{"compound": "amorphous In-Ga-O with In:Ga = 2:1", "system": "In atom (bonded to 6 O; 3.08 Å from the defect) at an O vacancy holding two H (charge +2; as one H on metal and a hydroxyl; the missing O was bonded to 3 In and 1 Ga; nearest metals In at 2.1 Å, Ga at 2.1 Å, In at 2.4 Å, In at 2.6 Å and In at 3.3 Å)", "method": "DFT (r2SCAN)", "remark": "such values missed their lab check, which had only other elements; a learned potential made the glass", "C_Q (e²qQ/h) of ¹¹⁵In [MHz]": 132, "electric field gradient asymmetry parameter": 0.09}
{"compound": "amorphous In2O3", "system": "In atom (bonded to 5 O; 3.48 Å from the defect) at an O vacancy (charge +2; the missing O was bonded to 3 In; nearest metals In at 2.1 Å, In at 2.1 Å, In at 2.3 Å, In at 3.5 Å and In at 3.6 Å)", "method": "DFT (r2SCAN)", "remark": "such values missed their lab check, which had only other elements; a learned potential made the glass; includes a lasting rearrangement of the glass", "C_Q (e²qQ/h) of ¹¹⁵In [MHz]": 308, "electric field gradient asymmetry parameter": 0.20}
{"compound": "zinc-blende CSi", "system": "Hf_Si, 1 × 10²⁰ neutral defects per cubic centimeter", "method": "PBEsol (partly with r2SCAN force constants) + T-matrix and Boltzmann transport", "remark": "the same calculation in r2SCAN missed its lab check; from a small supercell, whose images affect the defect strongly", "mean rate of pure mass-difference scattering of phonons by defects at 2 THz [ns⁻¹]": 3.5, "mean rate of pure mass-difference scattering of phonons by defects at 3 THz [ns⁻¹]": 47, "mean rate of pure mass-difference scattering of phonons by defects at 4 THz [ns⁻¹]": 660, "mean rate of pure mass-difference scattering of phonons by defects at 6 THz [ns⁻¹]": 120, "mean rate of pure mass-difference scattering of phonons by defects at 8 THz [ns⁻¹]": 66, "mean rate of pure mass-difference scattering of phonons by defects at 12 THz [ns⁻¹]": 68}
{"compound": "polar orthorhombic (Pca21) HfO2 with Zr on 75% of the cation sites, with the dopants filling adjacent cation planes in turn, normal to the polar phase's b axis", "system": "stress-free, Zr24Hf8O64 cell, uniform polarization reversal through the tetragonal structure", "method": "r2SCAN+rVV10", "mean anion shift relative to the cation sublattice [angstrom]": 0.575, "average effective charge carried by an anion during switching [e]": -1.96}
{"compound": "AlEt3 adsorbed on β-Si3N4(0001) with 6.0 OH and 6.0 NH per nm²", "system": "molecular adsorbate, areal density 0.67 nm⁻²", "method": "r2SCAN+rVV10", "remark": "the surface is metastable, as it has a lower form", "shortest bond from adsorbate Al to surface O [angstrom]": 1.98, "largest Al-C bond length change upon adsorption [angstrom]": 0.035}
{"compound": "α-cristobalite SiO2(101) surface with 4.9 single silanols/nm²", "system": "etch step (*O)3SiF + CF4(g) → (*O)2SiF2 + *OCF3 (CF4 breaking the Si-O back bond), 1.63 nm² slab model", "method": "r2SCAN+rVV10", "remark": "not checked against measurements", "energy change on adsorption of the intact reactant (negative if bound) [eV]": -0.24, "E_rxn (product minus isolated reactants) [eV]": 0.28}
{"compound": "clean Ru(0001) vs. a-Si3N4, σ(NH2) = 4.3 nm⁻², σ(NH) = 4.3 nm⁻²", "system": "initial uptake of tricarbonyl(2,3-dimethylbutadiene)ruthenium after the inhibitor aniline (100 Pa; a layer with a one-molecule gap in each cell wherever it stays), precursor pressure of 10 Pa", "method": "transition-state theory on rev-vdW-DF2//r2SCAN+rVV10 (no better than guessing on published processes)", "remark": "this method missed its lab check on sticking probabilities; first steps on ideal surfaces, not a film's selectivity; one patch of a glass that a learned potential made; the slab has a lower form; this approach missed its lab check on selectivity; uptake on Ru(0001) may be too high", "log10 of the relative uptake rate on Ru(0001) versus Si3N4 at 150 °C": 17.5, "log10 of the relative uptake rate on Ru(0001) versus Si3N4 at 250 °C": 15.0, "log10 of the relative uptake rate on Ru(0001) versus Si3N4 at 350 °C": 13.3}
{"compound": "the reaction 3/2 Mo3Si(s) + MoF6(g) → 11/2 Mo(s) + 3/2 SiF4(g)", "method": "rev-vdW-DF2", "remark": "this method missed its lab check, putting depositions too far uphill", "ΔE_elec of reaction [eV]": -4.13, "reaction free energy at 200 °C with each gas at 1 bar [eV]": -4.45, "reaction free energy at 300 °C with each gas at 1 bar [eV]": -4.52, "reaction free energy at 400 °C with each gas at 1 bar [eV]": -4.59}
{"compound": "O vacancy near the HfO2/SiO2/Si0.75Ge0.25(001) interface (Si0.75Ge0.25 strained to Si)", "system": "0.3 Å into the Si0.75Ge0.25 from interface 1, the upper (001) face of Si0.75Ge0.25 against SiO2, total charge 0, reaction: Si-Si + H2O → Si-OH + H-Si", "method": "HISS + transition-state theory with a kT/h prefactor", "remark": "one path at one site in one model; not checked against measurements", "base-10 logarithm of the zero-point-corrected forward rate in s⁻¹ at 125 °C": -29.5, "base-10 logarithm of the zero-point-corrected forward rate in s⁻¹ at 400 °C": -11.9, "log10 of the ZPE-corrected reverse rate constant in s⁻¹ at 125 °C": -10.4, "log10 of the ZPE-corrected reverse rate constant in s⁻¹ at 400 °C": -0.7}
{"compound": "a free-standing (100) film of 2 cation layers cut from polar orthorhombic (Pca21) HfO2", "system": "polar axis c, with 2 H2O taken up on each face per 25 Å² cell", "method": "HSE06 on r2SCAN+rVV10 geometries", "remark": "not checked against measurements; sensitive to the arrangement of H; the k-mesh can miss a band edge", "two-surface average ionization energy (IE) [eV]": 7.09, "Eea averaged over the two sides [eV]": 0.89, "computed energy band gap (counting any surface states) [eV]": 6.2}
{"compound": "decomposition of surface-bound NH2NH to surface-bound NH2N and hydrogen adatom on Ru(0001)", "method": "harmonic transition-state theory on r2SCAN+rVV10//rev-vdW-DF2", "remark": "the same calculation in rev-vdW-DF2 missed its lab check on barriers", "decadic logarithm of the forward rate coefficient in s⁻¹ at 200 °C": 1.2, "decadic logarithm of the forward rate coefficient in s⁻¹ at 300 °C": 3.4, "decadic logarithm of the forward rate coefficient in s⁻¹ at 400 °C": 4.9, "common logarithm of the rate constant of the back reaction in s⁻¹ per site, at 300 °C and unit coverages": -0.6}
{"compound": "B-doped 4H-SiC (P6₃mc, 3.0×10²¹ cm⁻³, 6.25% of C sites substituted)", "system": "neutral dopant in a periodic supercell, quasi-cubic site with 4 Si neighbors, undoped r2SCAN lattice parameters, 3m site symmetry, without SOC", "method": "DFT (r2SCAN)", "remark": "not checked against measurements; another form is close in energy, and other methods may prefer it; its carriers are neither clearly free nor bound; the valence band edge is ill-defined", "doping-induced shift of the lowest level of the split valence band edge (minority spin) [eV]": -0.225, "minority-spin spectral weight of the lowest level of the split valence band edge [%]": 51, "energy shift on doping of the second-lowest component of the split valence band maximum in the minority-spin channel [eV]": 0.873, "spectral weight of the 2nd-lowest sublevel of the split VB edge for minority spin [%]": 43}
{"compound": "Sb-doped Si (Fd-3m, 3.12 at.% substitutional Sb, 1.5×10²¹ cm⁻³)", "system": "non-SOC calculation, ordered array of neutral impurities, host at its undoped r2SCAN lattice constants", "method": "DFT (r2SCAN)", "remark": "not checked against measurements", "band velocity at EF normalised to the undoped value after correction for band folding by the dopant array": 1, "Bloch spectral weight of the unfolded band at the Fermi level EF [%]": 98, "relative Sb weight in the band's Fermi-surface states [%]": 8.2, "Fermi-surface band character from the original atom on the dopant site, before substitution [%]": 3.1}
{"compound": "gaseous VMe3", "system": "name: trimethylvanadium", "method": "ωB97M-V//ωB97X-D3(BJ)", "weight of V-centered 3d orbitals in the relaxed anion's excess-electron orbital [%]": 79, "weight of V-centered 4s orbitals in the relaxed anion's excess-electron orbital [%]": 16, "rms radius of the anion orbital holding the extra electron after geometry relaxation [angstrom]": 1.4}
{"compound": "Σ99 (7 7 10)[1-10] symmetric tilt grain boundary in bcc W", "method": "RPBE", "remark": "not checked against measurements", "ideal work of separation [J/m2]": 4.53}
{"compound": "Ge", "space_group": "No. 227", "system": "ordered alloy with B substituting for 1 of 16 Ge atoms, cell formula Ge15B, SG F-43m, charge 0, tensile axis [111], other σij = 0", "method": "DFT (PBEsol)", "true stress at 15% tensile strain [GPa]": 14.0, "true stress at 15.6% tensile strain [GPa]": 14.0, "true stress at 16.1% tensile strain [GPa]": 14.0, "true stress at 17.5% tensile strain [GPa]": 13.9, "true stress at 20% tensile strain [GPa]": 13.0}